Computed values

| Crystal | Symmetry | Case | Theory | Remark | Result |
|---|---|---|---|---|---|
| an adatom of P on free-standing monolayer 2H-MoTe2 | - | - | HSE | such sites, shapes and spins missed their lab check | μ_spin, net, at charge +2 1 Bohr magnetons; shortest P–Te bond length, charge state +2 2.45 Å; P atom height h relative to the outer atomic plane of the sheet at charge +2 1.09 Å; Bader partial charge on the P atom, cell charge +2 -0.22 e; shortest P–Te bond length, charge state +1 2.43 Å; P atom height h relative to the outer atomic plane of the sheet at charge +1 2.25 Å |
| amorphous In-Ga-O with In:Ga = 3:1 | - | In atom (bonded to 6 O; 3.59 Å from the defect) at an O vacancy holding one H (charge -1; as H on metal; the missing O was bonded to 4 In; nearest metals Ga at 1.6 Å, In at 2.2 Å, In at 2.3 Å, In at 2.6 Å and In at 3.7 Å) | HSE06 on r²SCAN geometries | such values missed their lab check, which had only other elements; a learned potential made the glass; it may ionize in a larger cell; metals trap two of the electrons, and in HSE06 such forms are almost never as stable as charge +1 | C_Q(¹¹⁵In) 284 MHz |
| alpha-quartz SiO2 | P3221 | interstitial Fe, charge +1, spin 3/2, about C2 symmetry, nucleus: O with 2 Si at 1.64 to 1.65 Å and 1 Fe at 2.11 Å, 2.11 Å from the atom with the most spin, mean of 2 alike | HSE | - | N_p↑ − N_p↓ in the atom's PAW sphere 0.010 electrons |
| non-polar orthorhombic (Pbcn) HfO2 with Ce on 6.25% of the cation sites, with the dopants filling adjacent cation planes in turn, normal to the polar phase's b axis | - | stress-free, Hf30Ce2O64 cell | HSE06 on r²SCAN+rVV10 geometries | not checked against measurements | highest occupied level relative to that of the polar Pca2_1 phase, aligned at the anions -0.36 eV; conduction band edge relative to that of the polar Pca21 phase, with levels aligned at the anions -0.15 eV |
| α-AlF3(01-12) at the hexacoordinated surface site | - | ligand transfer F* + BCl3 → Cl* + BFCl2, which hands Cl to a top Al atom (originally bonded to 6 F), surface area of 1.92 nm² per cell | transition-state theory on rev-vdW-DF2//r²SCAN+rVV10 | r2SCAN+rVV10 missed its lab check on barriers; a lower path may exist | common logarithm of the reaction frequency per free site in s⁻¹ at 150 °C, gas supplied at 1 Torr -0.3; common logarithm of the reaction frequency per free site in s⁻¹ at 250 °C, gas supplied at 1 Torr -0.2; common logarithm of the reaction frequency per free site in s⁻¹ at 350 °C, gas supplied at 1 Torr -0.1 |
| near-interface Si dangling bond backed by three Si, Si2N2O on Si(001) | - | 1.0 Å into the Si from interface 2, total charge 0, reaction: Si-H + H′2 → Si-H′ + HH′ | r²SCAN | one path at one site in one model; the same calculation in HSE06 missed its lab check | E_a (forward) 1.86 eV; energy of the transition state relative to the final state 1.86 eV; reaction energy 0.00 eV |
| bixbyite indium oxide | Ia-3 | Mg replacing In complexed with a vacancy on the O sublattice (Mg_In–V_O), charge +2, spin 1/2, on the In site with 6 O at a mean 2.19 Å, about C1 symmetry, nucleus: In with 5 O at 2.10 to 2.21 Å, 2.61 Å from the atom with the most spin | HSE | the isotropic part lacks core polarization | isotropic part of the ¹¹⁵In hyperfine interaction -154 MHz; axial component of the ¹¹⁵In hyperfine tensor, (A∥ − a_iso)/2 1.10 MHz |
| MgIn3 | Pm-3m | - | PBEsol + Boltzmann transport | the same calculation in r2SCAN missed its lab check | electron mean free path λ at 295 K, from the ρλ product and the phonon-limited resistivity 12.5 nm; current-weighted electron MFP at 295 K 13.1 nm |
| R3m-structured InGaZnO4 with 7.7×10²⁰ Mg atoms per cubic centimeter in place of 6.25% of its Zn atoms | - | host crystal with unmixed Ga and Zn layers at its undoped r2SCAN lattice constants, regularly spaced neutral dopants, without spin-orbit effects | TASK on r²SCAN geometries | the same calculation in HSE06 missed its lab check | calculated doping-induced change in the separation of the host-like conduction and valence band edges 0.060 eV |
| La,Al-codoped polar orthorhombic (Pca2_1) Hf0.5Zr0.5O2 with La on 3.12% and Al on 3.12% of the cation sites and compensating vacancies on 1.56% of the O sites | - | zero stress, single Hf15Zr15LaAlO63 SQS, homogeneous polarization switching via the tetragonal phase | r²SCAN | not checked against measurements; the tetragonal structure is distorted | polarization switching barrier 40.9 meV per formula unit; energy of the switched state relative to the initial state, with the dopant sites unchanged 21.3 meV per formula unit; ½ΔP on switching, c-axis component 45.5 μC/cm2 |
| bare C54-TiSi2(001) | - | reaction C4H10O3P* → C4H10O2P* + O* at a full inhibitor layer of butylphosphonic acid (bound by BuPO3H2 → PC4H10O3* + H*; 3.8 per nm²), 1.57 nm² cell | r²SCAN+rVV10 | this method missed its lab check on layers' densities and losses; a higher saddle may lie on the way; the slab has a lower form | activation energy 1.76 eV |
| the gas-phase reaction Ir(EtCp)(cod) + H2 → IrH(cod) + EtCpH | - | cod: 1,5-cyclooctadiene | CCSD(T)//PBE0-D3(BJ) | not checked against measurements | ΔH_rxn at 298 K 247.5 kJ/mol |
| cyclopentadiene/Pt(111) adsorption system | - | - | rev-vdW-DF2 | - | ZPE change on adsorption 0.06 eV; net Bader charge of the adsorbate 0.15 e; adsorbate-induced work function change, one adsorbate per 1.29 nm² -0.94 eV; highest adsorbate normal-mode frequency (harmonic approximation) 3089 cm^-1 |
| CH3C(O)NCH2* → CH3C(O)NCH* + H* on Ru(0001) | - | - | harmonic transition-state theory on RPBE//rev-vdW-DF2 | - | log10 of the rate constant of the forward reaction in s⁻¹ at 200 °C 8.6; log10 of the rate constant of the forward reaction in s⁻¹ at 300 °C 9.4; log10 of the rate constant of the forward reaction in s⁻¹ at 400 °C 10.0; lg(k_rev/s⁻¹) at 300 °C, site-normalised, unit coverages 8.6; common logarithm of the reaction probability per molecule striking the surface from the gas at 300 °C 0.0 |
| Ir(111)-(2×2)-O (θ = 1/4, fcc sites) | - | Al atom (in AlCl2; bonded to 2 Cl, and to O and Ir of the surface) of reacted AlMeCl2 (split into AlCl2 (on Ir and O) and CH3 (on O)), at a coverage of 0.98/nm² | PBEsol ΔSCF on r²SCAN+rVV10 geometries | not checked against measurements; other products may be lower | core-level Al 2p3/2 binding-energy shift (relative to Al bonded to C and 2 Cl in gaseous AlMeCl2, after adding the adsorbate-free surface's work function) -2.46 eV |
| monoclinic zirconia | P21/c | C replacing O complexed with F replacing O (C_O–F_O), charge -1, on the O site with 4 Zr at 2.15 to 2.27 Å and the O site with 3 Zr at 2.05 to 2.16 Å, atom: C with 4 Zr at 2.12 to 2.16 Å, 1 F at 2.61 Å and 2 O at 2.70 to 2.74 Å, part of the defect | HSE06 ΔSCF on r²SCAN geometries | such values missed their lab check | C 1s binding energy minus that of interstitial carbon in charge state +4 -12.17 eV |